Computed values

We ran HSEsol on the (110) surface of Mg8La (I4/mmm) (13.6 Å film) and found that its work function is 3.41 eV.

We ran HSE06 on Mn2FeC6N6 (P-31m, No. 162) and found that its theoretical widest gap near the Fermi level is 4.583 eV, its theoretical gap between filled and empty levels is 4.583 eV and its largest spin moment on one atom is 4.391 μB.

When the (100) PdCuGa surface (I4mm, No. 107) (7.7 Å film) is calculated with WC, the density of states within about 0.2 eV of the Fermi level is 0.497 states/eV per atom.

We ran r2SCAN+rVV10 on GeSi2C3 (Cm, No. 8) and found that its theoretical band gap is 0.70 eV.

When a neutral Zn-on-Ru antisite in Hf2RuZn (P4/mmm, No. 123) (32-atom cell, from the pure elements) is calculated with r2SCAN+SOC, the defect formation energy is 1.23 eV.

We ran PBEsol on a neutral missing Zr atom (site 3 of 3) in ZrTaC2 (P3m1, No. 156) (36-atom cell) and found that its density of states within about 0.4 eV of the Fermi level is 0.281 states/eV per atom.

When a neutral missing Cu atom in AuAgCu2 (P4/mmm, No. 123) (32-atom cell) is calculated with r2SCAN, the mean outward shift of the defect site's first shell of neighbours is -0.018 Å and the largest shift of a host atom is 0.099 Å.

When Ta4Pt2CoNiCu4Al4 (I-42m, No. 121) is calculated with HSE06, the theoretical band gap is 0.00 eV.

We ran r2SCAN+SOC on a substitutional Sr impurity at the Ba site in BaPtAuAs2 (Cmme, No. 67) (1 in 6) (remark: doubtful: it includes the strain energy of another functional's geometry) and found that its substitution energy is 0.16 eV.

We ran HSE06 on a substitutional Pt impurity at the Ag site in AgP3O8 (C2/m, No. 12) (1 in 4) (remark: doubtful: two programs disagree under PBEsol) and found that its largest spin moment on one atom is 0.551 μB.

We ran SCAN+rVV10 on a substitutional Sb impurity at the Te site (next to 1 Ag and 2 In) in AgIn5Te8 (P-42m, No. 111) (1 in 16) and found that its theoretical gap between filled and empty levels is 0.000 eV.

When a substitutional Sb impurity at the S site (site 2 of 3) in ordered GeS0.375Se0.625 (Pm, No. 6) (1 in 6) is calculated with HSE06 (remark: doubtful: it includes the strain energy of another functional's geometry), the substitution energy is 1.28 eV.

When the (110) surface of CaMgF4 (C2/c) (9.6 Å film) is calculated with r2SCAN, the theoretical band gap is 6.98 eV.

When a neutral missing Cu atom (site 2 of 2) in MgCu2P2O8 (P1, No. 1) (26-atom cell, from the pure elements) is calculated with r2SCAN, the defect formation energy is 3.88 eV.

We ran HSEsol on BaLaPd2Ga2 (P-3m1, No. 164) and found that its density of states within about 0.4 eV of the Fermi level is 0.645 states/eV per atom.

We ran GAM on the (10-10) SrRh2Zn surface (R-3m, No. 166) (7.6 Å film) and found that its density of states within about 0.2 eV of the Fermi level is 1.065 states/eV per atom.